Calculated properties

Calculations on PbZnTe2 (space group R-3m) (at 3 GPa) with PBE yield a density of states within about 0.2 eV of the Fermi level of 0.199 states/eV per atom and a mean Fermi velocity of 6.122 10⁵ m/s. Calculations on a 2D sheet of S1 Se1 Zr1 with PW91 yield an electron affinity of 5.39 eV. With r2SCAN, we obtain for LuLaRu6Si4 (space group P6/mmm) (-2% biaxial strain in the (0001) plane) a strain normal to the (0001) plane of 1.707 %. Calculations on Zr2TiSiO8 (space group Cmmm) (-2% uniaxial strain along [100]) with PBEsol yield a hole mass (harmonic mean over directions) of 1.891 m_e. Calculations on Cd1 Hf1 Rb2 Se4 (space group P-6m2, No. 187) (-0.75% biaxial strain parallel to (0001)) with PBE (remark: doubtful) yield a density of states within about 0.2 eV of the Fermi level of 0.538 states/eV per atom. Calculations on wurtzite SiGe (space group P63mc) with PET-OMAD-S (machine-learned potential) yield an elastic constant C44 of 40.47 GPa, a Poisson's ratio (Hill average) of 0.246, a Vickers hardness (empirical estimate) of 7.118 GPa, a longitudinal speed of sound in a polycrystal of 5.952 km/s, a transverse speed of sound in a polycrystal of 3.456 km/s and an elastic Debye temperature of 412.6 K. Calculations on TaSiC2 (space group P3m1) with MACE-MPA-0 (machine-learned potential) (remark: without LO-TO splitting) yield a top optical phonon of 781 cm⁻¹. With LDA, we obtain for Cd2SSe (space group P-4m2) (remark: without LO-TO splitting) a top optical phonon of 260 cm⁻¹. Calculations on Ge1 O8 Si3 (space group P312, No. 149) with PBEsol yield a density of 2.415 g/cm³, a mean distance to the nearest neighbour of 1.626 Å, a lattice constant a of 5.083 Å and a lattice constant c of 17.51 Å. Calculations on Heusler VMn2Al with BLYP (remark: doubtful) yield a density of states within about 0.2 eV of the Fermi level of 0.764 states/eV per atom, a mean Fermi velocity of 2.069 10⁵ m/s, a spin polarisation near the Fermi level of -95.32 % and a largest spin moment on one atom of 1.420 μB. As measured, it has an ordered moment of 1.5 μB (L21, for Mn, 298 K, neutron powder diffraction). With PBE, we obtain for cadmium metastannate (space group R32, No. 155) (remark: doubtful) a hole mass (harmonic mean over directions) of 1.708 m_e. Calculations on a 2D sheet of cadmium iodide with rSCAN yield a hole mass (harmonic mean over directions) of 0.755 m_e. Calculations on Co3 Ni1 Pt4 (space group Im-3m, No. 229) with PET-OMat-S (machine-learned potential) yield a lowest optical phonon at the zone centre (negative if imaginary) of -107.6 cm⁻¹. With PBE+D4, we obtain for Al5Ga3N8 (space group P-4) a volume of 10.8 Å³ per atom. Calculations on Si1 Sn1 (space group Cm, No. 8) (under uniaxial strain of +0.75% in the [010] direction) with SevenNet-0 (machine-learned potential) yield an energy relative to the unstrained cell of 0.170 meV/atom and a uniaxial stress, positive in tension of 0.268 GPa. Calculations on Zr3TiS8 (space group Amm2) (at 3 GPa) with HSE06 yield a calculated band gap of 1.30 eV.